Simulation summary

* reaction Al(N(CH3)2)2* + TiCpCl3* → Al(N(CH3)2)2Cl* + TiCpCl2* on Al-terminated γ-TiAl(110): optB88-vdW//rev-vdW-DF2 (remark: the same calculation in rev-vdW-DF2 missed its lab check; close to its periodic image, so may depend on the cell's size; a lower minimum lies just before the saddle; the top lies below the separated reactants or products) E_TS − E_IS, with the reactants adsorbed separately as the initial state -0.27 eV
* bare, unpassivated (0001) surface of the α polymorph of Al2O3, surface Al atom (bonded to 3 O, and to O of the adsorbate; 0.4 Å above the adsorbate-free surface's top heavy atom) beside adsorbed atomic O, coverage = 0.73/nm2: HSE06 ΔSCF on r2SCAN+rVV10 geometries Al 2p3/2 CLS relative to the substrate component 0.36 eV